Computed values

formula  space group  method  result
YCo5P2  Immm  r²SCAN  C44 59.2 GPa; C55 146 GPa; C66 113 GPa
CaMg2I6  C2/m  r2SCAN+SOC  spin-splitting energy ΔE (VB) 0.00 meV; valence-band spin-splitting constant 0.00 eV Å; conduction-band spin splitting 0.00 meV; linear spin-splitting coefficient of the conduction band 0.00 eV Å